First-principles data

Ta in an interstitial position (Ta_i) in 4H-SiC (space group P63mc, hexagonal) (4H, q = +3) was studied in GGA-PBEsol (remark: from a small supercell, whose images affect the defect strongly), where its on-site force constant of Ta (softest direction) equals 33.1 eV/Å², its on-site force constant of Ta (intermediate direction) equals 35.5 eV/Å² and its on-site force constant of Ta (stiffest direction) equals 42.1 eV/Å².